{"compound": "Si(100)-(2×1) with two Cl per dimer, one on each dimer atom", "system": "reaction Cl* + SiH3Cl → H* + SiH2Cl2, surface cell area 1.18 nm²", "method": "ωB97M-V//r²SCAN+rVV10 with a CCSD(T) cluster correction", "remark": "not checked against measurements", "ΔE_rxn (separated reactants → adsorbed products) [eV]": -0.40, "ΔE, separated reactants → separated products [eV]": -0.10, "desorption energy of the gaseous by-product [eV]": 0.30}
{"compound": "AlHCl₂(ads) → AlCl₂(ads) + H(ads) on Al-terminated Al₃Ti(110)", "method": "optB88-vdW//rev-vdW-DF2", "remark": "this method puts whole depositions too far uphill", "reaction energy with each species adsorbed separately [eV]": 0.06}
{"compound": "bare TiN(100)", "system": "reaction PhNMe2 → C8H10N* + H* (by C-H scission, with the H going to the surface's N; PhNMe2 = N,N-dimethylaniline), 1.16 nm² cell", "method": "optB88-vdW//r²SCAN+rVV10", "remark": "not checked against measurements", "ΔE_rxn (separated reactants → adsorbed products) [eV]": -0.15}
{"compound": "reaction Mo((CH3)3CNH)N* → MoN* + (CH3)3CNH* on Mo/N-terminated β-Mo2N(001)", "method": "optB88-vdW//rev-vdW-DF2", "remark": "this method puts whole depositions too far uphill", "reaction energy with each species adsorbed separately [eV]": 0.60}
{"compound": "SiBr₃Cl(a) → SiBr₂Cl(a) + Br(a) on the Si-terminated (111) face of TiSi₂, Strukturbericht C54", "method": "r²SCAN+rVV10//rev-vdW-DF2", "remark": "not checked against measurements", "reaction energy with each species adsorbed separately [eV]": -0.89}
{"compound": "surface reaction cyclo[C(CCH₃)CHCH(O)CHCH](ads) → cyclo[C(CCH₂)CHCH(O)CHCH](ads) + H(ads) on Ru(10-11)", "method": "r²SCAN+rVV10//rev-vdW-DF2", "remark": "not checked against measurements", "reaction energy with each species adsorbed separately [eV]": -0.47}
{"compound": "otherwise Cl-covered Si(001)-(2×1) with SB steps (rebonded)", "system": "reaction Br* + H* → HBr(g) (recombinative desorption) at two neighbouring rebonded atoms at a step's foot (Si-Br and Ge-H), 4.73 nm² supercell", "method": "HSE06-D3(BJ)//r²SCAN+rVV10 with a CCSD(T) cluster correction", "remark": "not checked against measurements", "energy change of reaction up to the adsorbed products [eV]": 2.38}
{"compound": "the reaction SiHBr* → SiH* + Br* on Si-terminated hexagonal MoSi2(10-11)", "method": "rev-vdW-DF2", "remark": "not checked against measurements; the surface itself rearranges", "reaction energy with each species adsorbed separately [eV]": -0.58}
{"compound": "strained Ge(001)-2x1:H (−1.5% in-plane, negative for compression)", "system": "reaction H* + H* → H2(g) (recombinative desorption; both atoms leave one Ge atom) with both atoms from the first of two neighbouring top atoms that aren't dimerised (GeH-H and GeH-H), 2.48 nm² supercell", "method": "ωB97M-V//r²SCAN+rVV10", "remark": "not checked against measurements", "overall reaction energy, products separated [eV]": 1.09, "energy change of reaction up to the adsorbed products [eV]": 1.18}
{"compound": "NH₂/NH-terminated amorphous Si₃N₄ (4.3 NH₂/nm², 4.3 NH/nm²)", "system": "reaction N-H* + HfCp(NMe2)3 → N-Hf(C5H5)(NMe2)2* + HNMe2 (HfCp(NMe2)3 = (cyclopentadienyl)tris(dimethylamido)hafnium) at a full inhibitor layer of acetic acid (bound by AcOH + NH2* → C2H3O2* + NH3; 4.3 per nm²), surface cell area 1.16 nm²", "method": "ωB97M-V//r²SCAN+rVV10", "remark": "not checked against measurements; a spectator ligand has slipped on or left its metal; its edge-sharing tetrahedra may be unusually reactive; one patch of a glass that a learned potential made; the slab has a lower form", "ΔE_rxn (separated reactants → adsorbed products) [eV]": 0.92}
{"compound": "clean Cu(111) surface", "system": "reaction AlMe2(OiPr) → AlMe(OiPr)* + Me* (AlMe2(OiPr) = isopropoxodimethylaluminium) at a full inhibitor layer of acetic acid (bound by AcOH → C2H3O2* + ½ H2; 6.7 per nm²), surface cell area 1.48 nm²", "method": "optB88-vdW//r²SCAN+rVV10", "remark": "not checked against measurements; the inhibitors move aside, over an unknown barrier", "ΔE_rxn (separated reactants → adsorbed products) [eV]": -1.31}
{"compound": "CH₃CH₂CH₂(ads) → CH₃CHCH₂(ads) + H(ads) on Si-terminated CoSi₂(111)", "method": "rev-vdW-DF2", "remark": "not checked against measurements", "reaction energy with each species adsorbed separately [eV]": 0.52}
{"compound": "amorphous TiO2 with 4.1 OH per nm²", "system": "reaction [C6H6N]* + MoCl5 → Cl* + [C6H6N]MoCl4 at a full inhibitor layer of aniline (bound by aniline + OH* → C6H6N* + H2O; 2.7 per nm²), less one molecule per cell,, 1.46 nm² cell", "method": "rev-vdW-DF2//r²SCAN+rVV10", "remark": "not checked against measurements; one patch of a glass that a learned potential made; the separated products may be too high", "ΔE, separated reactants → separated products [eV]": -0.84}
{"compound": "formation of cyclo[CCHCHCHCHCH]* and OH* from C₆H₆* and O* on the (110) surface of molybdenum", "method": "RPBE//rev-vdW-DF2", "remark": "not checked against measurements", "reaction energy with each species adsorbed separately [eV]": 1.34}
{"compound": "reaction AlH(Cp)* → Al(Cp)* + H* on Al-terminated θ-CuAl2(001)", "method": "RPBE//rev-vdW-DF2", "remark": "this method puts whole depositions too far uphill", "reaction energy with each species adsorbed separately [eV]": 0.19}
{"compound": "splitting of SiFCH₃* into CH₃* and SiF* on the NiSi₂(111) surface with silicon as the outermost layer", "method": "RPBE//rev-vdW-DF2", "remark": "not checked against measurements", "reaction energy with each species adsorbed separately [eV]": -0.05}
{"compound": "cyclo[CH(SiCl₃)CHCHCHCH]* -> (Cp)* + SiCl₃* on Si-terminated Mo₃Si(110)", "method": "rev-vdW-DF2", "remark": "not checked against measurements", "reaction energy with each species adsorbed separately [eV]": -1.17}
{"compound": "surface reaction PtO(acac)(ads) → Pt(acac)(ads) + O(ads) on Pt(111)", "system": "acac: acetylacetonate", "method": "RPBE//rev-vdW-DF2", "remark": "this method puts whole depositions too far uphill", "reaction energy with each species adsorbed separately [eV]": -0.71}
{"compound": "CH₃N* → CH₃* + N* on Al/Rh-terminated RhAl(110)", "method": "RPBE//rev-vdW-DF2", "remark": "not checked against measurements", "reaction energy with each species adsorbed separately [eV]": 0.98}
{"compound": "CHCHCHCCHO* dissociation to CCHCHCCHO* + H* at the (111) surface of iridium", "method": "RPBE//rev-vdW-DF2", "remark": "not checked against measurements", "reaction energy with each species adsorbed separately [eV]": 0.07}
{"compound": "clean Co(0001) surface", "system": "reaction Mo(NMe2)4 → C8H23MoN4* + H* (by C-H scission; Mo(NMe2)4 = tetrakis(dimethylamido)molybdenum), surface cell area 0.84 nm²", "method": "optB88-vdW//r²SCAN+rVV10", "remark": "not checked against measurements", "reaction energy to the adsorbed products relative to the separated reactants (annealed surface) [eV]": -3.06}
{"compound": "CH₂N* → CH₂* + N* on Al/Sc-terminated Al₃Sc(111)", "method": "RPBE//rev-vdW-DF2", "remark": "not checked against measurements", "reaction energy with each species adsorbed separately [eV]": -0.61}
{"compound": "amorphous SiO2 with 4.1 OH per nm²", "system": "reaction O-H* + RuCp2 → O-Ru(C5H5)* + CpH (RuCp2 = bis(cyclopentadienyl)ruthenium) at a full inhibitor layer of bis(dimethylamino)dimethylsilane (bound by SiMe2(NMe2)2 + H* → SiC4H12N* + C2H7N; 2.1 per nm²), 1.45 nm² cell", "method": "HSE06-D3(BJ)//r²SCAN+rVV10", "remark": "not checked against measurements; one patch of a glass that a learned potential made; the separated products may be too high; the slab has a lower form", "ΔE, separated reactants → separated products [eV]": 2.32}
{"compound": "BHCl* dissociation to BH* + Cl* at the (110) surface of tungsten", "method": "rev-vdW-DF2", "remark": "not checked against measurements", "reaction energy with each species adsorbed separately [eV]": -0.79}
{"compound": "TaBr₃(ads) → TaBr₂(ads) + Br(ads) on Al-terminated Al₃Ta(110)", "method": "r²SCAN+rVV10//rev-vdW-DF2", "remark": "this method puts whole depositions too far uphill", "reaction energy with each species adsorbed separately [eV]": -0.01}
{"compound": "the reaction COOH* → CO2* + H* on Si-terminated TaSi2(10-12)", "method": "optB88-vdW//rev-vdW-DF2", "remark": "not checked against measurements; the surface itself rearranges", "reaction energy with each species adsorbed separately [eV]": -0.20}
{"compound": "amorphous Al2O3 with 7.2 OH per nm²", "system": "reaction O-H* + HfCpCl3 → O-Hf(C5H5)Cl2* + HCl (HfCpCl3 = trichloro(cyclopentadienyl)hafnium), 1.11 nm² cell", "method": "ωB97M-V//r²SCAN+rVV10", "remark": "not checked against measurements; one patch of a glass that a learned potential made; other bonds change too; the slab has a lower form", "ΔE_rxn (separated reactants → adsorbed products) [eV]": -1.20, "ΔE, separated reactants → separated products [eV]": -0.72, "desorption energy of the gaseous by-product [eV]": 0.47}
{"compound": "a-SiCN:H (39 at.% H, Si₃₆N₂₂C₂₈H₅₄)", "system": "reaction Si-CH3 + H2S → Si-SH + CH4 of one molecule with one Si-CH3 bond, 3 typical bonds, averaged", "method": "r²SCAN+rVV10", "remark": "this method missed its lab check on reaction energies; the glass is a bond-switching model", "energy of reaction (referenced to the free gas and pristine glass, with the byproduct desorbed to the gas phase, negative when favorable) [eV]": -0.84}
{"compound": "the reaction RuH(PF3)* → RuH* + PF3* on Ru/Si-terminated CsCl-type RuSi(110)", "method": "RPBE//rev-vdW-DF2", "remark": "this method puts whole depositions too far uphill", "reaction energy with each species adsorbed separately [eV]": 0.42}
{"compound": "AlN(0001) with three NH₂ and one NH₃ per four surface Al atoms", "system": "reaction N-H* + Ru(acac)3 → N-Ru(acac)2* + Hacac (Ru(acac)3 = tris(acetylacetonato)ruthenium), surface cell area 1.00 nm²", "method": "optB88-vdW//r²SCAN+rVV10", "remark": "not checked against measurements; the polar slab has an unscreened field", "ΔE_rxn (separated reactants → adsorbed products) [eV]": -0.28, "ΔE, separated reactants → separated products [eV]": 0.43, "desorption energy of the gaseous by-product [eV]": 0.70}
{"compound": "the reaction SiHOC(CH3)(CHC(CH3)(O))* → acac* + SiH* on Si-terminated MnP-type RhSi(011) (axes b < a < c)", "system": "acac: acetylacetonate", "method": "rev-vdW-DF2", "remark": "not checked against measurements", "reaction energy with each species adsorbed separately [eV]": 0.94}
{"compound": "splitting of adsorbed Ta(CH₃)Cl into adsorbed Ta(CH₃) and one chlorine adatom on the nitrogen-terminated (10-11) plane of epsilon-phase TaN", "method": "RPBE//rev-vdW-DF2", "remark": "this method puts whole depositions too far uphill", "reaction energy with each species adsorbed separately [eV]": 0.11}